{"compound": "LaMnP2Ru", "space_group": "#119", "method": "PBEsol", "density of states within about 0.4 eV of the Fermi energy [states/eV per atom]": 0.645}